Q: What does r2SCAN with spin–orbit coupling give for tetragonal BaMgSi (P4/nmm) (remark: The undoped crystal's own electrons and holes change the coefficient by 10 μV/K or more up to 10²⁰ per cm³ at 300 K, up to 10²⁰ at 600 K and up to 10²¹ at 900 K, and the second set's often at heavier doping and lower temperature too. Those values hang on the overlap, and on giving electrons and holes the same relaxation time. r2SCAN can close a real gap. HSE06 gives these bands no gap)?
A: The intrinsic a-axis thermopower at 300 K is 15 μV K⁻¹, the intrinsic a-axis thermopower at 600 K is 25 μV K⁻¹, the intrinsic a-axis thermopower at 900 K is 31 μV K⁻¹, the Seebeck tensor component S<sub>cc</sub> at 300 K without doping is -12 μV K⁻¹, the Seebeck tensor component S<sub>cc</sub> at 600 K without doping is -24 μV K⁻¹ and the Seebeck tensor component S<sub>cc</sub> at 900 K without doping is -39 μV K⁻¹.

Q: What does HSE06 with spin–orbit coupling give for orthorhombic AgPS (Pnma)?
A: The 600 K thermoelectric power (TEP) without doping is -87 μV K⁻¹ and the 900 K thermoelectric power (TEP) without doping is -103 μV K⁻¹.

Task: estimate the DFT-HSE06 result for hexagonal SmMgGa (P-62m).
Answer: 300 K thermoelectric power (TEP) without doping -18 μV K⁻¹, 600 K thermoelectric power (TEP) without doping -29 μV K⁻¹ and 900 K thermoelectric power (TEP) without doping -30 μV K⁻¹

Task: estimate the r2SCAN with spin–orbit coupling result for monoclinic ZnSiP (C2/m) (remark: The undoped crystal's own electrons and holes change the coefficient by 10 μV/K or more up to 10¹⁹ per cm³ at 300 K, up to 10²⁰ at 600 K and up to 10²⁰ at 900 K, and the second set's often at heavier doping and lower temperature too. Those values, of which some even have their sign reversed, hang on the overlap, and on giving electrons and holes the same relaxation time. r2SCAN can close a real gap. HSE06 gives these bands a gap of 0.37 eV).
Answer: 300 K thermoelectric power (TEP) without doping -12 μV K⁻¹, 600 K thermoelectric power (TEP) without doping -20 μV K⁻¹ and 900 K thermoelectric power (TEP) without doping -40 μV K⁻¹